Calculated properties

Q: What does DFT-LDA give for tetragonal Y6Zn2Al3In (I4mm) (remark: doubtful: it includes the strain energy of another functional's geometry)?
A: The energy of mixing from Y3ZnAl2 and Y3ZnIn2 in the P4/mmm structure is 5.086 meV/atom.